Computed values

| compound | space group | case | method | remark | result |
|---|---|---|---|---|---|
| SrPdP | P-6m2 | - | RPA@r2SCAN | - | formation energy from the elements -1.04 eV/atom |
| Ti2Nb2CN3 | Amm2, No. 38 | - | PBEsol | - | cell volume per atom 10.3 Å3/atom |
| Ca2InGaP2 | P4mm, No. 99 | pressurized to 3 GPa | HSE06 | - | lowest optical phonon frequency at Γ (imaginary shown as negative) 66.80 cm^-1 |
| SrLi2O2 | I4_1/amd, No. 141 | - | BEEF-vdW | without LO-TO splitting | highest-frequency Γ mode without LO–TO splitting 775 cm^-1 |